Crystal & Space group & Case & Theory & Remark & Binding energy to the dislocation (positive = attractive) at a Fermi level 0.16 eV above the VBM [eV] & Binding energy to the dislocation (positive = attractive) at a Fermi level 1.11 eV above the VBM [eV] \\
\hline
Si & Fd-3m & Pt on Si's site at the 30° Shockley partial, Burgers vector 1/6⟨112⟩, line along ⟨110⟩, glide plane (111), core structure: glide set, with its core atoms paired along the line, one defect per 15.4 Å of line & HSE06 on r²SCAN geometries & the same calculation in r2SCAN missed its lab check & 0.97 & 1.41 \\